DFT results

rhombohedral tin monocarbide (SnC) (R-3m), (11-20)-oriented surface, film 3.5 angstroms in thickness
functional: DFT (PBEsol)
surface energy σ: 0.7 J/m²

hexagonal elemental iron (Fe) (P6/mmm), (11-20)-oriented surface, film 3.8 angstroms in thickness
functional: DFT (PBEsol)
surface energy σ: 2.7 J/m²
experimental value: Fe (δ, Im-3m): mean surface energy 2.08 J/m² (at the melting point)

Mg2HgZnS4 (I-42m), (100) surface, 11.3 Å film
functional: WC
remark: doubtful: it includes the strain energy of another functional's geometry
surface energy σ: 1.2 J/m²

Sc2Ir6B (Fm-3m), (111) surface, 13.8 Å film
functional: HSE06 hybrid DFT
remark: doubtful: it includes the strain energy of another functional's geometry
surface energy σ: 2.7 J/m²

tetragonal VNi2Ga (P4/mmm), (110)-oriented surface, film 7.4 angstroms in thickness
functional: DFT-LDA
remark: doubtful: it includes the strain energy of another functional's geometry
surface energy σ: 2.3 J/m²

tetragonal Mg4GaSn5 (P4/mmm), (110)-oriented surface, film 4.7 angstroms in thickness
functional: r2SCAN meta-GGA
surface energy σ: 0.5 J/m²

tetragonal CoPt2Ni (I4/mmm), (100)-oriented surface, film 3.8 angstroms in thickness
functional: r2SCAN meta-GGA
surface energy σ: 2.2 J/m²

RbAlO2 (I-42d), (110) surface, 11.9 Å film
functional: r2SCAN meta-GGA
surface energy σ: 1.3 J/m²

tetragonal CaIrGa3 (I4mm), (100)-oriented surface, film 4.2 angstroms in thickness
functional: r2SCAN meta-GGA
surface energy σ: 1.0 J/m²

monoclinic BaScAuSe3 (P21/m), (010)-oriented surface, film 4.1 angstroms in thickness
functional: r2SCAN meta-GGA
surface energy σ: 0.4 J/m²

tetragonal LaPtAuSi2 (P4/nmm), (100)-oriented surface, film 8.6 angstroms in thickness
functional: HSE06 hybrid DFT
remark: doubtful: it includes the strain energy of another functional's geometry
surface energy σ: 1.4 J/m²

tetragonal TaCo4Al5 (P4/mmm), (101)-oriented surface, film 8.3 angstroms in thickness
functional: vdW-DF
remark: doubtful: it includes the strain energy of another functional's geometry
surface energy σ: 2.5 J/m²

LaFeSn3 (I4mm), (100) surface, 7.0 Å film
functional: HSE06 hybrid DFT
remark: doubtful: it includes the strain energy of another functional's geometry
surface energy σ: 0.1 J/m²

tetragonal RuPt (P4/nmm), (110)-oriented surface, film 5.7 angstroms in thickness
functional: DFT (PBEsol)
surface energy σ: 2.9 J/m²

Ca2Pb (Pnma), (100) surface, 18.4 Å film
functional: DFT-LDA
remark: doubtful: it includes the strain energy of another functional's geometry
surface energy σ: 0.7 J/m²

hexagonal TiCuAl (P-6m2), (11-20)-oriented surface, film 8.4 angstroms in thickness
functional: vdW-DF-C09
remark: doubtful: it includes the strain energy of another functional's geometry
surface energy σ: 2.3 J/m²

monoclinic Ca5ZnO6 (C2/m), (010)-oriented surface, film 5.0 angstroms in thickness
functional: PBEsol+U
remark: doubtful: it includes the strain energy of another functional's geometry
surface energy σ: 1.6 J/m²

TaRh2Zn (I4/mmm), (100) surface, 10.2 Å film
functional: PET-MAD-S 1.6 (machine-learned potential)
surface energy σ: 2.3 J/m²

tetragonal Li2RaSiS4 (I-42m), (100)-oriented surface, film 13.2 angstroms in thickness
functional: r2SCAN meta-GGA
surface energy σ: 0.5 J/m²

tetragonal YScAg4 (P4/mmm), (101)-oriented surface, film 10.0 angstroms in thickness
functional: r²SCAN+rVV10
surface energy σ: 1.7 J/m²

trigonal Y3Pd2Zn (P-3m1), (10-10)-oriented surface, film 4.3 angstroms in thickness
functional: PET-MAD-S 1.6 (machine-learned potential)
surface energy σ: 1.2 J/m²

In2HfSiO7 (Cm), (010) surface, 13.2 Å film
functional: DFT (PBEsol)
surface energy σ: 1.0 J/m²

orthorhombic Ni2SnSb (Pbcm), (010)-oriented surface, film 10.2 angstroms in thickness
functional: DFT (PBEsol)
surface energy σ: 1.2 J/m²

hexagonal Ca3Mg4 (P63/m), (0001)-oriented surface, film 13.6 angstroms in thickness
functional: MEAM (force field)
surface energy σ: 0.5 J/m²

Cu2ZnBr4 (I-42m), (101) surface, 10.0 Å film
functional: DFT (PBEsol)
surface energy σ: 0.1 J/m²

monoclinic Pt4CuSn (C2/m), (100)-oriented surface, film 6.6 angstroms in thickness
functional: r²SCAN+D3(BJ)
surface energy σ: 1.9 J/m²

monoclinic SrBiO2Br (P21/m), (010)-oriented surface, film 8.5 angstroms in thickness
functional: HSE06 hybrid DFT
surface energy σ: 0.4 J/m²

NbMo (P4/nmm), (100) surface, 4.5 Å film
functional: PET-OMAD-S (machine-learned potential)
surface energy σ: 2.6 J/m²

tetragonal KAg2SbSe4 (I-42m), (100)-oriented surface, film 14.0 angstroms in thickness
functional: PET-OMAD-S (machine-learned potential)
remark: doubtful: the cells may differ in a second way, such as a distortion that only some of them made, so their differences needn't come from the stated change
surface energy σ: 0.1 J/m²

Sr2Pt2InSn3 (Cm), (010) surface, 8.9 Å film
functional: HSE06 hybrid DFT
remark: doubtful: it includes the strain energy of another functional's geometry
surface energy σ: 0.9 J/m²

Hf2Zr3N5 (I4/mmm), (110) surface, 9.1 Å film
functional: vdW-DF2
remark: doubtful: it includes the strain energy of another functional's geometry
surface energy σ: 1.3 J/m²

hexagonal Co2PdNi (P-6m2), (11-20)-oriented surface, film 3.8 angstroms in thickness
functional: EAM (force field)
surface energy σ: 2.0 J/m²